Formula & Case & Functional & Remark & Segregation energy from its most stable form, off the lattice sites beside an empty Cu site, in bulk CuAl2 (negative if bound) [eV] \\
\hline
chlorine substituting for copper at the coincidence interface between Al-terminated θ-CuAl$_{2}$(001) and O-terminated α-quartz SiO$_{2}$(0001) & substituting for Cu 0.8 Å from the interface plane, one solute atom per 1.08 nm², matched at 3:5 surface cells, rotated by 15°, SiO2 strained by 3.5% and -0.4% & r2SCAN & not checked against measurements; an idealized interface, with no sites tried inside the SiO2; the partner has distorted; a lower structure may exist; the solute relaxes over 1 Å off that site & -2.82 \\